Simulation summary

r²SCAN gives the (001) facet of ScLa$_5$ (space group Cmcm) (remark: on the La2Sc side of (001), C next to La and Sc, H to Sc) a barrier to splitting gaseous CH4 in r2SCAN of 0.67 eV and a transition-state energy for splitting CH4 in r2SCAN of 0.67 eV.
r²SCAN predicts that Zr$_2$ScBaN$_4$ (space group R$\bar{3}$m) has a density of 6.37 g/cm³, an energy above competing phases of 65 meV/atom, a cohesive energy of 6.33 eV/atom and a states at Fermi level of 0.18 per eV per atom.